Computed values

compound, symmetry, system, method, remark, surface energy [J m⁻²]
Ni3Si, Pm-3m, "(221) surface, no spin", DFT-r2SCAN, -, 2.41
rhombohedral Ir3S8(02-21) surface, No. 148, -, r2SCAN+rVV10, -, 1.05
Cd2OTe, I-42d, (101) surface, DFT-r2SCAN, -, 0.41
hexagonal Ni5CuSi3(11-22) surface, No. 193, no spin, DFT-r2SCAN, -, 1.77
rhombohedral KPrSe2(0001) surface, No. 166, -, r2SCAN+rVV10, -, 0.57
cubic Zr3SnN(100) surface, No. 221, -, DFT-r2SCAN, -, 1.05
tetragonal K2PdBr4(001) surface, No. 123, -, r2SCAN+rVV10, -, 0.31
monoclinic Ag2HgSnSe2S2(20-1) surface, No. 5, -, r2SCAN+rVV10, perhaps lowered by a distortion, 0.43
orthorhombic YMnAl(110) surface, No. 74, -, DFT-r2SCAN, -, 1.42
monoclinic P4S4(12-1) surface, No. 14, -, r2SCAN+rVV10, -, 0.17
Tb3NiSi2, Pnma, (201) surface, DFT-r2SCAN, -, 1.27
rhombohedral HfMoC2(10-11) surface, No. 160, -, DFT-r2SCAN, -, 2.89
SrHfSb2, R-3m, (10-14) surface, DFT-r2SCAN, -, 0.49
cubic Er3Ni6Si2(110) surface, No. 229, no spin, DFT-r2SCAN, -, 1.76
tetragonal Nb5Si2As(111) surface, No. 140, -, DFT-r2SCAN, -, 2.31
monoclinic CeRuSn(100) surface, No. 12, -, DFT-r2SCAN, -, 0.78
hexagonal CaZrAu2Ga2(0001) surface, No. 187, -, DFT-r2SCAN, -, 1.05
Hf2Ta2Rh, I4/mmm, (107) surface, DFT-r2SCAN, -, 2.24
tetragonal Be2SnSiP4(100) surface, No. 82, -, DFT-r2SCAN, -, 1.13
orthorhombic SrZrO3(100) surface, No. 63, -, r2SCAN+rVV10, -, 1.43
monoclinic HgCd5O6(130) surface, No. 12, -, DFT-r2SCAN, -, 0.93
tetragonal Be2GeSiP4(110) surface, No. 82, -, DFT-r2SCAN, -, 1.17
hexagonal PrPt3Cu2(10-10) surface, No. 191, -, DFT-r2SCAN, -, 1.71
Rb2Bi4Se7, P21/m, (101) surface, DFT-r2SCAN, perhaps lowered by a distortion, 0.22
orthorhombic PtAuAsS2(150) surface, No. 36, -, DFT-r2SCAN, -, 0.57
triclinic Pt7Sn(SO4)8(10-1) surface, No. 2, -, DFT-r2SCAN, perhaps lowered by a distortion, 0.59
tetragonal Ta5Ge3(001) surface, No. 140, -, DFT-r2SCAN, -, 2.04
triclinic In10Sn6S21(001) surface, No. 1, -, DFT-r2SCAN, may be polar, 0.28
triclinic Sc2Si2O7(10-1) surface, No. 2, -, DFT-r2SCAN, -, 1.19
monoclinic InAl2Sb3(101) surface, No. 9, -, r2SCAN+rVV10, -, 0.69
orthorhombic Nb2RuIr3(131) surface, No. 65, -, DFT-r2SCAN, -, 2.66
rhombohedral Zr4BN3(01-18) surface, No. 166, -, DFT-r2SCAN, -, 1.49